Calculated properties

Formula & Method & Remark & Result \\
\hline
R-3 CaSnO3(01-12) on P21/m V2O5(001) & r2SCAN+rVV10 & - & ideal work of separation 0.35 J/m²; smallest cross-interface atomic separation 2.37 Å; interfacial dipole -1.43 eV \\
amorphous Sc$_{0.8}$Ti$_{0.2}$O$_{1.6}$/Si gate stack & DFT-r2SCAN & a learned potential made the glass; this method failed its lab check & insulator density 3.594 g/cm³; insulator's high-frequency relative permittivity ε$_∞$ 4.290 \\
tetragonal Hf$_3$Ge$_2$ (100)/tetragonal NiSi$_3$P$_4$ (100) stack & r2SCAN+rVV10 with HSE06 band edges & this method failed a lab check: a barrier's change between two metals on one substrate & n-type Schottky barrier height 0.57 eV; p-type Schottky barrier height 0.34 eV \\
AlN (10$\bar{1}$0) contacted by Pd$_5$B$_2$ & DFT-r2SCAN & - & interfacial energy σ 1.95 J/m² \\
Rh (111)/ML BiOBr contact & r2SCAN+rVV10 with HSE06 band edges & this method failed a lab check: a barrier's change between two contacts, against spectra & p-type Schottky barrier height 3.436 eV \\
TiN (001)–YTaO$_4$ ($\bar{1}$11) interface & r2SCAN+rVV10 & - & interfacial distance 1.92 Å \\
hexagonal Ti$_2$AlC (0001) grown on fluorite CaF$_2$ (111) & r2SCAN+rVV10 & - & smallest cross-interface atomic separation 2.23 Å; interfacial dipole 2.43 eV \\
CaZrO$_3$/SrZrO$_3$, pseudomorphic on SrZrO$_3$(001) & a dielectric-dependent hybrid + spin-orbit coupling & - & barrier height for holes going from CaZrO$_3$ to SrZrO$_3$ 0.097 eV; theoretical energy gap of CaZrO$_3$ 5.981 eV; theoretical energy gap of SrZrO$_3$ 5.925 eV \\